First-principles data

## gaseous Zn(acac)2, name: bis(acetylacetonato)zinc
ωB97M-V//ωB97X-D3(BJ) results
proportion of C 2p character in the vertically ionised molecular orbital: 59 %
proportion of O 2p character in the vertically ionised molecular orbital: 36 %
√⟨r²⟩ of the orbital emptied upon vertical ionization: 1.8 Å

## gaseous AlF3(C2H4), name: (ethylene)trifluoroaluminium
ωB97M-V//ωB97X-D3(BJ) results
proportion of C 2p character in the vertically ionised molecular orbital: 72 %
proportion of F 2p character in the vertically ionised molecular orbital: 24 %
fraction of the vertically ionized orbital outside the occupied free-atom shells: 5 %
√⟨r²⟩ of the orbital emptied upon vertical ionization: 1.8 Å